Simulation summary

inverse Heusler Mn₂FeGa (F4̄3m, cubic) by HISS => calculated energy band gap 0.00 eV
Pd₅Cu₄ (101) surface (I4/mmm, tetragonal), 13.4 Å thick by r2SCAN+SOC => calculated energy band gap 0.00 eV
ThNI (P4/nmm, tetragonal), sheet, N = 2 layers by r2SCAN+D3(BJ) => calculated energy band gap 3.11 eV
MgSc₃Ni₂ (101) surface (P4/mmm, tetragonal), 9.1 Å thick by PBEsol => calculated energy band gap 0.00 eV
Mn4GaAl (Cmmm) by HSE06 => calculated energy band gap 0.00 eV
CoNi₂Zn (100) surface (I4/mmm, tetragonal), 5.3 Å thick by PBEsol => calculated energy band gap 0.00 eV
TaRhNiZn (I-4m2) by PBEsol => calculated energy band gap 0.00 eV
FeWO₄Cl (P4/nmm, tetragonal), sheet, N = 2 layers by PBEsol+DMFT (remark: not the ground state) => calculated energy band gap 3.31 eV